When rhombohedral germanium(II) telluride (GeTe) (space group R-3m) is calculated with r²SCAN+rVV10, the layer step in vacuum level is 0.06 eV, the layer thickness between outermost nuclei is 1.55 Å, the layer strain when freed is -3.1 %, the layer spacing in the crystal is 4.08 Å and the shortest contact between layers is 2.95 Å.